First-principles data

| crystal | space group | case | functional | result |
|---|---|---|---|---|
| Mn₂CoPt intermetallic | P4/mmm | - | PET-OMat-S (machine-learned potential) | average volume per atom 13.5 Å3/atom |
| CrMn₂S₆Si | R3 | on the lattice of Mn2CrGeS6 | HISS | net magnetization 1.20 μB per atom |
| antifluorite CMg₂ | - | -2% uniaxial strain along [111] | PET-OMat-S (machine-learned potential) | elastic strain energy 2.103 meV/atom; uniaxial stress (tension positive) -2.578 GPa |
| AgCd2InSe4 | Cm | on the lattice of AgCd2GaSe4 | HSE06 hybrid DFT | theoretical band gap Eg 0.82 eV |